DFT results

RPBE//rev-vdW-DF2 predicts that the MoCl₄ + SiI₃ → MoCl₃ + SiClI₃ reaction with all species adsorbed on Si-terminated Mo₃Si(110) (remark: this method puts whole depositions too far uphill) has a ΔEr (each adsorbed species calculated separately) of -0.10 eV.
r2SCAN gives an O vacancy in amorphous In-Ga-Zn oxide (In:Ga:Zn = 4:2:3) (mean over samples) (remark: a learned potential made the glass; not checked against measurements) an activation energy for long-range migration out of the deepest trap site, charge +2 of 1.36 eV.
ωB97X-D3(BJ) gives gaseous SiMe2(SiH3)⁻ (singlet, anion of: dimethyl(silyl)silicon) a distance from the silicon centre to a ligand carbon atom of 1.952 angstrom, an interatomic distance d(Si-Si) of 2.356 angstrom, a C-Si-C angle (at the central atom) of 98 degrees and a C-Si-Si angle (at the central atom) of 96 degrees.
RPBE-D3//r²SCAN+rVV10 predicts that RuCp2 adsorbed on dried amorphous SiO2, with strained, exposed Si and 1.4 free OH per nm² (coverage 0.69 per nm², intact) (remark: the same calculation in r2SCAN+rVV10 missed its lab check; one small patch, and a learned potential made the glass; the surface is metastable, as it has a lower form) has an energy of adsorption, negative when adsorption is favorable of -0.75 eV.
r2SCAN gives a substitutional W impurity at the Pb site (WPb) in PZT 50/50 (R3m, #160) (3a site, CN = 9 (O), d_avg = 2.77 Å) a Bader charge of the W atom in charge state +4 of 3.01 e, a Bader charge of the W atom in charge state +3 of 2.68 e, a Bader charge of the W atom in charge state +2 of 2.34 e, a Bader charge of the W atom in charge state 0 of 1.81 e, a Bader charge of the W atom in charge state -2 of 1.04 e and a Bader charge of the W atom in charge state -4 of 0.69 e.
r²SCAN+rVV10 predicts that the etch step *IrF4 + *F → IrF5(g) (the Ir is an adatom, and takes F from the terrace) on Ir(111) with 3.9×10¹⁴ F/cm² on its terrace (1.02 nm² slab cell) (remark: not checked against measurements; the open-shell product is less sure) has an overall barrier including desorption (largest rise from any state to a later one) of 4.13 eV.
RPBE//r²SCAN+rVV10 predicts that the reaction OH(surface) + HBr(g) → Br(surface) + H2O(g) on hydroxylated anatase TiO₂(001) surface bearing 4.7 terminal OH/nm², after 4.7 OH/nm² were substituted by Br (1.28 nm² slab cell) (remark: not checked against measurements) has an average reaction energy from zero to this coverage of 0.06 eV and a mean ΔE_rxn from 3.1 nm⁻² up to this coverage of 0.11 eV.
optB88-vdW//r²SCAN+rVV10 predicts that tricarbonyl(trimethylenemethane)ruthenium adsorbed on a full inhibitor layer of ethanol (bound by EtOH → C2H5O* + ½ H2; 5.7 per nm²) on bare Ru(0001) (1.57 nm² cell) (remark: not checked against measurements; it binds more strongly between the inhibitors) has an adsorption energy for molecular (undissociated) adsorption, negative if favorable of -0.57 eV.
HSE06 gives a substitutional Hf impurity at the In site (HfIn) in ZB indium arsenide a minimum Hf–As interatomic distance in charge state +1 of 2.61 angstrom and a Hf off-site displacement, q = +1 of 0.08 angstrom.
scalar-relativistic PBE0 gives an isolated Na⁰–Pd⁰ atom pair (head-on impact, CM-frame energies, lowest electronic state obtained) (remark: not checked against measurements) a distance of closest approach at 1000 eV of 0.4979 angstrom and a distance of closest approach at 3000 eV of 0.3292 angstrom.
r²SCAN+rVV10 gives the reaction Ru(tmm)(CO)3 → C7H5O3Ru* + H* (by C-H scission; Ru(tmm)(CO)3 = tricarbonyl(trimethylenemethane)ruthenium) on a-WO₃ surface (4.1 OH nm⁻²) representing the native oxide of tungsten (in-plane cell area 1.46 nm²) (remark: this method missed its lab check on barriers; one patch of a glass that a learned potential made) a reaction barrier from the adsorbed state of 1.95 eV and an apparent barrier (transition state vs. separated reactants) of 1.24 eV.
r²SCAN+rVV10 predicts that an M-phase (P21/c) HfO₂ (-101) film with 8 layers of metal ions and vacuum on both sides (uncovered surfaces) (remark: not checked against measurements) has a cation Bader charge averaged over cation layer 1 on both sides (layer 1 = outermost) of 2.58 e, a cation Bader charge averaged over cation layer 2 on both sides (layer 1 = outermost) of 2.65 e, a cation Bader charge averaged over cation layer 3 on both sides (layer 1 = outermost) of 2.65 e and a cation Bader charge averaged over cation layer 4 on both sides (layer 1 = outermost) of 2.65 e.